formula & space group & theory & universal anisotropy factor A$_{U}$ \\
\hline
LaRh$_{2}$SbSn & P4/nmm & DFT-r2SCAN & 0.24 \\
CuIn$_{3}$La$_{4}$ & P4/mmm & DFT-r2SCAN & 1.6 \\
AuPd$_{7}$ & Fm$\bar{3}$m & DFT-r2SCAN & 0.90 \\
Ca5Sn3O & I4/mcm & DFT-r2SCAN & 0.12 \\
AuLaPd$_{2}$ & Pmma & DFT-r2SCAN & 1.0 \\
PdPt$_{7}$ & Fm$\bar{3}$m & DFT-r2SCAN & 0.22 \\
RhTaTiV & P4mm & DFT-r2SCAN & 0.03 \\
Mn$_{3}$MoV$_{2}$ & P4/mmm & DFT-r2SCAN & 0.38 \\
CoNi & C2/m & DFT-r2SCAN & 0.65 \\
AgPd$_{7}$ & Fm$\bar{3}$m & DFT-r2SCAN & 1.2 \\
Sc4MnZn3 & P4/mmm & DFT-r2SCAN & 1.0 \\
O$_{6}$PdRhTe & P$\bar{3}$1c & DFT-r2SCAN & 1.5 \\
Al$_{3}$GaTi$_{4}$ & Pmmm & DFT-r2SCAN & 0.79 \\
Ca$_{2}$Ge$_{4}$Pt$_{3}$Ta & P$\bar{4}$m2 & DFT-r2SCAN & 0.33 \\
AsCrTe$_{4}$ & P2/m & r2SCAN+rVV10 & 1.9 \\
Sc5Sn3Se & P63/mcm & DFT-r2SCAN & 0.12 \\
Al$_{3}$Cu$_{4}$GaLa$_{2}$ & P$\bar{4}$m2 & DFT-r2SCAN & 1.1 \\
Mn3Fe & Immm & DFT-r2SCAN & 1.4 \\
CaGe$_{3}$Ni$_{5}$ & P4/mbm & DFT-r2SCAN & 0.49 \\
Ba$_{2}$O$_{4}$Rh & I4$_{1}$/acd & DFT-r2SCAN & 0.24 \\
Bi$_{2}$MoO$_{6}$ & Pbca & DFT-r2SCAN & 0.93 \\
CuNbPd$_{2}$ & I4/mmm & DFT-r2SCAN & 1.7 \\
L10 PdPt & P4/mmm & DFT-r2SCAN & 0.85 \\
CrTiV$_{2}$ & Immm & DFT-r2SCAN & 0.27 \\